Task: estimate the r2SCAN result for NaLi₃H₈N₄ (C2) (under 4.5 GPa pressure).
Answer: volume 7.6 Å³ per atom